Calculated properties

Compound  Symmetry  Case  Theory  Volume per atom [A^3/atom]
monoclinic AlGa₄Sb₅  Cm  +0.8% equibiaxial strain in (112̄0)  r²SCAN  29